{"compound": "transition state 2 of the Si(CH3)2(NH2)-NHSiH3 + OH⁻ reaction in aqueous solution (Si–N scission, cluster model of SiCN)", "system": "3 further explicit waters, etchant at 1 mol/L, associative path; at this point: Si-N breaks and H transfer", "method": "ωB97M-V/SMD//B3LYP-D4", "bond order (Wiberg) of the Si–N linkage to the departing fragment": 0.39, "intrinsic atomic orbital partial charge on the central silicon atom [e]": 1.57, "leaving N atom charge (IAO) [e]": -1.05}
{"compound": "fourth transition state in the aqueous cleavage of the Si-N bond of SiF3-N(SiH3)2 (a cluster model of silicon nitride) by F⁻", "system": "3 further explicit waters, etchant at 1 mol/L, associative path; at this point: Si-N breaks", "method": "ωB97M-V/SMD//B3LYP-D4", "bond order (Wiberg) of the Si–N linkage to the departing fragment": 0.09, "intrinsic atomic orbital partial charge on the central silicon atom [e]": 2.02, "leaving N atom charge (IAO) [e]": -1.17}
{"compound": "first intermediate (IM1) in the aqueous reaction of the HF2⁻ ion with Si(OH)3-N(SiH3)2 (silicon nitride cluster model, Si-N cleavage)", "system": "3 further explicit waters, etchant at 1 mol/L, associative path; at this point: adduct", "method": "ωB97M-V/SMD//B3LYP-D4", "bond order (Wiberg) of the Si–N linkage to the departing fragment": 0.70, "intrinsic atomic orbital partial charge on the central silicon atom [e]": 1.86, "leaving N atom charge (IAO) [e]": -1.33, "WBI of the newly formed Si–F bond": 0.45}
{"compound": "first transition state in the aqueous cleavage of the Si-N bond of Si(NH2)3-NH2 (a cluster model of silicon nitride) by HO2⁻ (keeping its O-O bond)", "system": "3 further explicit waters, etchant at 1 mol/L, associative path; at this point: Si-O forms", "method": "ωB97M-V/SMD//B3LYP-D4", "bond order (Wiberg) of the Si–N linkage to the departing fragment": 0.82, "intrinsic atomic orbital partial charge on the central silicon atom [e]": 1.71, "leaving N atom charge (IAO) [e]": -1.04, "WBI(Si–O, forming)": 0.17}